First-principles data

| formula | system | functional | remark | result |
|---|---|---|---|---|
| As on Ga's site near the interface of Al2O3 on As-terminated In0.5Ga0.5As(001) | 5.4 Å into the In0.5Ga0.5As from interface 2, the lower As-terminated (001) face of In0.5Ga0.5As against Al2O3, at a site bonded to 4 As | HSE | one site in one model | net spin magnetic moment in charge state -1 1 Bohr magnetons; shortest bond distance from the As atom, to a neighboring As, charge state -1 2.481 Å; IAO-based partial atomic charge on As at total charge -1 0.14 e; largest atomic Hirshfeld spin population, on As, charge state -1 0.23 Bohr magnetons |
| oxygen-vacancy–sulfur complex near the interface of an amorphous SiO<sub>2</sub> film on amorphous InGaZnO<sub>4</sub> | depth in a-SiO<sub>2</sub> = 0.3 Å, relative to interface 1 | HSE | one site in one model; the passivant doesn't stay bonded at the defect; its depth differs with its charge | net spin magnetic moment in charge state +5 1 Bohr magnetons; S–O bond length, the shortest bond of the S atom, in charge state +5 1.517 Å; IAO-based partial atomic charge on S at total charge +5 1.29 e; largest atomic Hirshfeld spin population, on S, charge state +5 0.56 Bohr magnetons |
| a Si dangling bond (backed by two C and one N) with Al in place of the Si near the interface of nitrided SiO2 on 4H-SiC(11-20) | 0.7 Å into the 4H-SiC from interface 2 | HSE | one site in one model | net spin magnetic moment in charge state 0 0.00 Bohr magnetons; Al–N bond length, the shortest bond of the Al atom, in charge state 0 1.821 Å; IAO-based partial atomic charge on Al at total charge 0 1.04 e |
| Ge vacancy near the SiO<sub>2</sub>/Si<sub>0.75</sub>Ge<sub>0.25</sub>(110) interface (Si<sub>0.75</sub>Ge<sub>0.25</sub> strained to Si) | 2.8 Å into the Si<sub>0.75</sub>Ge<sub>0.25</sub> from interface 1, site bonded to 4 Si | HSE | one site in one model | net spin magnetic moment in charge state +1 1 Bohr magnetons; nearest Si–Si spacing across the vacancy for q = +1 3.07 Å; largest atomic Hirshfeld spin population, on Si, charge state +1 0.60 Bohr magnetons |
| an N dangling bond (backed by three Ga) with S in place of the N near the interface of Si3N4 on the polar faces of GaN | 1.0 Å into the GaN from interface 2, the N face, (000-1), of GaN against Si3N4 | HSE | one site in one model | net spin magnetic moment in charge state +1 1 Bohr magnetons; S–Ga bond length, the shortest bond of the S atom, in charge state +1 2.224 Å; IAO-based partial atomic charge on S at total charge +1 -0.13 e; largest atomic Hirshfeld spin population, on N, charge state +1 0.70 Bohr magnetons |
| oxygen-vacancy–hydrogen complex near the interface of an amorphous HfO<sub>2</sub> film on amorphous SiO<sub>2</sub> | depth in a-HfO<sub>2</sub> = 2.0 Å, relative to interface 1 | HSE | one site in one model; the passivant doesn't stay bonded at the defect | net spin magnetic moment in charge state +3 0.00 Bohr magnetons; H–O bond length, the shortest bond of the H atom, in charge state +3 1.031 Å; IAO-based partial atomic charge on H at total charge +3 0.36 e |